{"compound": "B4 Bi1 O12 Sc2 Y1", "space_group": "P-1", "method": "DFT (r2SCAN)", "net spin moment [μB/atom]": 0.00}
{"compound": "Ag24 Pd11 Te1", "space_group": "P1", "method": "DFT (r2SCAN)", "rigidity modulus [GPa]": 34, "elastic modulus (E) [GPa]": 94}
{"compound": "Ba4 O11 Sc2 Ti2", "space_group": "P4/mmm", "method": "DFT (r2SCAN)", "volumetric mass density [g/cm³]": 5.64, "E_compound − E_competing phases [meV/atom]": 56, "cohesive energy (E_coh) [eV/atom]": 6.38}
{"compound": "Ti8B16H", "space_group": "P-6m2", "method": "DFT (r2SCAN)", "volume [Å^3/atom]": 8.2}
{"compound": "Ba3 Cl1 F5 Hf2 K1 O5 Rb1", "space_group": "P4/nmm", "method": "r2SCAN+rVV10", "enthalpy of formation [eV/atom]": -3.64}
{"compound": "SrNi4B", "space_group": "Pnma", "system": "(011) surface, no spin", "method": "DFT (r2SCAN)", "vacuum work function [eV]": 2.42}
{"compound": "Ta3Ir4Al2Sb3", "space_group": "Fmm2", "system": "(010) surface", "method": "r2SCAN+rVV10", "remark": "may be polar", "surface energy per unit area [J m⁻²]": 2.24}
{"compound": "Au1 Ge2", "space_group": "Cmcm", "method": "DFT (r2SCAN)", "rigidity modulus [GPa]": 32, "elastic modulus (E) [GPa]": 84}
{"compound": "Ca2SnSe3", "space_group": "P-3m1", "method": "DFT (r2SCAN)", "calculated smallest valence-to-conduction band separation at the same k-point [eV]": 1.66}
{"compound": "Ba3 H2 O6 Si2", "space_group": "P3", "method": "hybrid DFT (HSE06)", "calculated Eg [eV]": 5.16}
{"compound": "O8 Si3 Sr2", "space_group": "P21/c", "method": "DFT (r2SCAN)", "rigidity modulus [GPa]": 29, "elastic modulus (E) [GPa]": 75}
{"compound": "CaCu2TiO4", "space_group": "C2/c", "method": "hybrid DFT (HSE06)", "volume [Å^3/atom]": 13.0}
{"compound": "Al1 Nb1 O6 Re1", "space_group": "Cmmm", "system": "(101) face", "method": "DFT (r2SCAN)", "surface energy per unit area [J m⁻²]": 1.48}
{"compound": "As1 Bi3 Te3", "space_group": "P21/m", "method": "r2SCAN+rVV10", "net spin moment [μB/atom]": 0.00}
{"compound": "Ti7Nb2N9", "space_group": "Fm-3m", "method": "DFT (r2SCAN)", "rigidity modulus [GPa]": 185, "elastic modulus (E) [GPa]": 460}
{"compound": "Ba1 Bi1 Sb1 Te1", "space_group": "R3m", "method": "r2SCAN+rVV10", "rigidity modulus [GPa]": 23, "elastic modulus (E) [GPa]": 57}
{"compound": "O8 S2 Si1", "space_group": "P21/c", "method": "derived from a search for surface states (r2SCAN)", "surface-to-bulk band gap ratio (semilocal DFT) [%]": 87}
{"compound": "Ba2 O10 Rh2 Sc4 Si2 Sr3", "space_group": "I4/mmm", "method": "DFT-PBEsol", "calculated Eg [eV]": 0.00}
{"compound": "Ga1 In3 N4", "space_group": "Pmn21", "method": "HSE06+D3", "volume [Å^3/atom]": 14.0}
{"compound": "B1 Be1 Ir2 Sr1", "space_group": "I4mm", "method": "DFT (r2SCAN)", "volume [Å^3/atom]": 17.2}
{"compound": "Sm3AlS6", "space_group": "Cmc21", "system": "P on S's site", "method": "r2SCAN, against HSE06's band edges", "remark": "4f levels left out", "donor depth below Ec [eV]": 2.02, "deepest defect energy level (above the VBM or below the CBM, whichever is closer) [eV]": 1.03, "depth of the impurity acceptor level above the top of the valence band [eV]": 1.03}
{"compound": "Au2 N2 Ti3", "space_group": "R-3m", "system": "(0001) face", "method": "DFT (r2SCAN)", "r2SCAN E_ads(H2O, molecular) [eV]": -0.28}
{"compound": "Li1 Na1 Sc2 Te4", "space_group": "Cccm", "method": "r2SCAN+rVV10", "rigidity modulus [GPa]": 27, "elastic modulus (E) [GPa]": 66}
{"compound": "Zn3Ga8O3N8HF", "space_group": "Pmn21", "system": "(010) surface", "method": "HSE06, as a correction to r2SCAN+rVV10", "remark": "the crystal distorts in a learned potential", "E_vac − E_VBM (HSE06) [eV]": 7.36, "HSE06 electron affinity of the most stable surface [eV]": 4.95}
{"compound": "Lu6Y6Ni2CuGa3Ge6", "space_group": "P21/m", "system": "(001) surface", "method": "RPBE", "remark": "on (001), with the saddle 0.24 eV below the gas", "dissociative adsorption barrier of gas-phase N2 (RPBE) [eV]": 0.00}
{"compound": "Ag1 Rb2 Se4 V1", "space_group": "Fddd", "method": "r2SCAN+rVV10", "volumetric mass density [g/cm³]": 3.15, "E_compound − E_competing phases [meV/atom]": 166, "cohesive energy (E_coh) [eV/atom]": 3.41}
{"compound": "Cd2 Ga1 Ge2 In1 N6", "space_group": "I-42d", "method": "DFT (r2SCAN)", "net spin moment [μB/atom]": 0.00}
{"compound": "Ge2 Ru3 Ti1", "space_group": "P-3m1", "method": "DFT (r2SCAN)", "volumetric mass density [g/cm³]": 10.01, "cohesive energy (E_coh) [eV/atom]": 5.79, "N(EF) [per eV per atom]": 0.078}
{"compound": "Ca1 Mg1 Si1", "space_group": "P63/mmc", "method": "DFT (r2SCAN)", "volumetric mass density [g/cm³]": 2.23, "cohesive energy (E_coh) [eV/atom]": 3.23, "N(EF) [per eV per atom]": 0.106}
{"compound": "B20 Fe1 Mg6 Rh3", "space_group": "Pm", "system": "(410) face", "method": "DFT (r2SCAN)", "surface energy per unit area [J m⁻²]": 1.67}
{"compound": "Ge1 Ta4 Te4", "space_group": "Pbam", "method": "r2SCAN+rVV10", "enthalpy of formation [eV/atom]": -0.42}
{"compound": "Ba1 Sr4 Te5", "space_group": "I4/mmm", "method": "hybrid DFT (HSE06)", "calculated smallest valence-to-conduction band separation at the same k-point [eV]": 2.36, "calculated band gap including spin-orbit coupling [eV]": 2.03}